{"formula": "monoclinic MgZn5CdSe7", "sg": "Cm", "xc": "r²SCAN", "directional harmonic mean hole mass ⟨1/m_h*⟩⁻¹ [m0]": 0.372}
{"formula": "tetragonal FeN (iron mononitride)", "sg": "I4/mmm", "xc": "HSE", "DOS within ~0.4 eV of E_F [states/eV per atom]": 0.211, "highest Γ-point phonon frequency of the simulation cell [cm⁻¹]": 514.0, "maximum local spin moment [μ_B]": 4.018}